formula & symmetry & system & theory & remark & result \\
\hline
Sr2RuRhO6 & R-3, rhombohedral & neutral O vacancy, vs. pure elements, 30 atoms/cell & DFT-PBEsol & - & E_form 3.1 eV \\
Hf3Zr2S8Te2 & - & Nb-on-Zr substitution (next to 6 S) in a sheet, 1 out of 4 & rev-vdW-DF2 & doubtful & electron work function 5.3 eV \\